{"compound": "NiCr5Te8", "space_group": "P2/m", "method": "PBEsol", "d_min(Ni–first shell) [Å]": 2.645, "maximum distance from Ni to its first-shell neighbors [Å]": 2.939}
{"compound": "AlFeRuMn", "space_group": "F-43m", "method": "PBEsol+SOC", "remark": "not the ground state", "magnetic moment per atom [Bohr magnetons per atom]": 0.51}